According to HSE06 on r2SCAN geometries, an In atom (with a share of the trapped electrons; neighbours O at 2.14, 2.20 and 2.38 Å; nearest metal Zn at 2.75 Å; 3.74 Å from the defect) at an O vacancy holding one H (charge -1; as H on metal; the missing O was bonded to 2 In and 1 Ga; nearest metals Ga at 1.7 Å, In at 1.9 Å, Ga at 3.3 Å, Zn at 3.6 Å and In at 3.7 Å) in a-InGaZnO$_4$ at a low density of 4.75 g/cm³ (remark: such values missed their lab check, which had only other elements; a learned potential made the glass; it may ionize in a larger cell; metals trap two of the electrons, and in HSE06 such forms are almost never as stable as charge +1) has a ¹¹⁵In C_Q of 266 MHz and an asymmetry parameter η of the electric field gradient tensor of 0.70.
According to PBEsol on HSE06 geometries, a N–Ga defect pair (N$_{O}$–Ga$_{Si}$) in α-quartz SiO$_2$ (P3$_2$21, #154) (charge +1, spin 1/2, about C1 symmetry, nucleus: Si with 3 O at 1.59 to 1.63 Å and 1 N at 1.82 Å, 1.82 Å from the atom with the most spin) has a N↑ − N↓ in the atom's Voronoi cell of 0.010 electrons.